DFT results

| crystal | symmetry | system | theory | result | expt. |
|---|---|---|---|---|---|
| rhombohedral InCeBa3S6 | No. 167 | - | r²SCAN+rVV10 | net magnetization 0.00 μB per atom | - |
| rhombohedral NiLa2Sr | No. 160 | - | r2SCAN | real part of the dielectric function at 633 nm -5.4; imaginary permittivity ε″ at 633 nm 12 | - |
| monoclinic MnCoTlS3 | No. 11 | - | r²SCAN shifted to the HSE06 gap | long-wavelength index of refraction 3.07; clamped-ion dielectric permittivity ε(∞) 9.43; refractive index at 589 nm 3.00; optical anisotropy Δn in the long-wavelength limit 0.476; optical anisotropy Δn (589 nm) 1.675; direct optical absorption onset E_onset at 1 μm⁻¹ 1.36 eV | - |
| cubic SnRhRuY | No. 216 | - | HSE06 | calculated electronic band gap 0.00 eV | - |
| trigonal Ta4Sr5O15 | No. 165 | - | r2SCAN | m_e* 1.40 m₀ | - |
| monoclinic C8H12Ag2FeN4O2S2 | No. 14 | 57Fe nuclear gamma resonance (NGR) spectrum | r²SCAN+rVV10 | Fe Mössbauer isomer shift with respect to α-iron 0.42 mm/s; QS(Fe) 1.07 mm/s; electric field gradient (EFG) V_zz at iron nuclei 6.41 ×10²¹ V/m²; asymmetry parameter of the electric field gradient at Fe 0.18 | - |
| tetragonal In3CoLa4 | No. 123 | - | r2SCAN | free-carrier plasma energy without interband screening 3.32 eV; minimum unscreened plasma energy over polarizations 2.70 eV; lowest plasmon energy 11.41 eV; localised surface plasmon Q factor (−ε_1/ε_2) for 633 nm light 0.03; opaque-surface solar absorptance α_sol 41 %; luminous transmittance of a 10 nm thick film 21 % | - |
| CrSi2-type tantalum digermanide | - | - | r2SCAN | shear modulus of elasticity 116 GPa; Young's modulus 282 GPa; Poisson's ratio (μ) 0.21; density 11.3 g/cm3; bulk modulus (K) 161 GPa; universal anisotropy index A^U 0.12 | density = 11.28 g/cm³ (CrSi2 type, pycnometric) |
| C12H17Cl2NO4 | P-1 | - | r²SCAN+rVV10 | ΔE_hull 237 meV/atom; E_coh per atom 4.52 eV atom⁻¹; density 1.52 g/cm3 | - |
| La3AgAl2 | P4/mmm | - | r2SCAN | d_NN(La–Al) 3.25 angstrom; d_NN(La–Ag) 3.33 angstrom | - |
| tetragonal EuOBr (europium oxybromide) | No. 129 | - | r²SCAN+rVV10 | magnetization 1.14 T; spin polarization ratio at the Fermi level 100 % | - |
| TiGaAl2 | I4/mmm | - | r2SCAN | shear modulus of elasticity 92.5 GPa; Young's modulus 219 GPa; Poisson's ratio (μ) 0.18; density 4.56 g/cm3; bulk modulus (K) 115 GPa; universal anisotropy index A^U 0.55 | - |
| Cu3VSeS3 | R3m | - | r2SCAN | m_e* 2.20 m₀ | - |
| rhombohedral Ga2CuMg | No. 160 | - | r2SCAN | mean Bader effective charge Q_B of Mg 1.57 e; mean Bader effective charge Q_B of Cu -0.73 e; mean Bader effective charge Q_B of Ga -0.42 e | - |
| rhombohedral Ir4Zr3 | No. 148 | - | r2SCAN | formation energy -0.85 eV atom⁻¹ | - |
| trigonal PbAg2Cs3F9 | No. 164 | - | r2SCAN | calculated electronic band gap 0.00 eV | - |